DFT results

Sm2UN4 (Pbam) was studied in HSE06 (remark: 4f levels left out), where its calculated E_gap equals 2.36 eV. GdO(OH) (P21/m) was studied in r2SCAN, where its calculated E_gap equals 4.38 eV. Within HSE06, CsTiSn2Cl8 (P-1) is found to have a calculated E_gap of 2.87 eV. Within HSE06, Cs2Zn3NpF12 (R-3m) is found to have a calculated E_gap of 4.10 eV. Within HSE06, Rh(SO4)F (P-1) is found to have a calculated E_gap of 3.22 eV. PbMgOsO6 (P312) was studied in HSE06, where its calculated E_gap equals 0.00 eV. SrNiGa3 (Cmcm) was studied in r2SCAN, where its calculated E_gap equals 0.00 eV. PbCuIrO5 (C2/c) was studied in HSE06, where its calculated E_gap equals 0.00 eV. Within r2SCAN, Ti20Se19 (P1) is found to have a calculated E_gap of 0.00 eV. Within r2SCAN, LiYHf2N4 (Cmcm) is found to have a calculated E_gap of 0.51 eV. TlBi3O4Br2 (Amm2) was studied in HSE06, where its calculated E_gap equals 2.34 eV. K3NaTe2O8 (P-3m1) was studied in HSE06, where its calculated E_gap equals 4.51 eV. Within HSE06, Cs3KV2Br9 (C2/m) is found to have a calculated E_gap of 0.82 eV. Li2MnSnO4 (I-4m2) was studied in r2SCAN+U, where its calculated E_gap equals 1.16 eV. Within HSE06, La3CeO4Cl4 (Pmm2) is found to have a calculated E_gap of 3.53 eV. LiMgMoF6 (P-31c) was studied in HSE06, where its calculated E_gap equals 4.63 eV. Tl2FePu3O12 (C2/m) was studied in HSE06, where its calculated E_gap equals 2.12 eV. YScW2N6 (C2/c) was studied in HSE06, where its calculated E_gap equals 2.96 eV. Ca2(OH)2IBr (Cm) was studied in HSE06, where its calculated E_gap equals 4.88 eV. Within HSE06, C11H12ClN (P2_1) is found to have a calculated E_gap of 3.80 eV. Within HSE06, MgNb2V2O8 (C2) is found to have a calculated E_gap of 2.16 eV. Within HSE06, C7H5NO5 (P-1) is found to have a calculated E_gap of 3.47 eV. Within r2SCAN+rVV10, Ba6Sb2AsN (P21/c) is found to have a calculated E_gap of 0.95 eV. KPbFe2Br8 (C2/m) was studied in HSE06, where its calculated E_gap equals 0.15 eV.